reaction Rh(Me-amd)(CO)2* → Rh(CO)2* + Me-amd* on Rh(111) precovered with 5.7 NH per nm², 1.57 nm² cell, Me-amd: N,N'-dimethylacetamidinate | rev-vdW-DF2 (remark: the barrier may be too high, as the path starts above the reactants' lowest state) | r(Rh···N) of the scissile bond in the transition structure: 2.29 Å | ν_imag of the transition state (magnitude, slab frozen): 41 cm-1 | Bader charge on the adsorbate in the transition state (net): -0.65 e | zero-point energy contribution to the forward activation barrier: -0.02 eV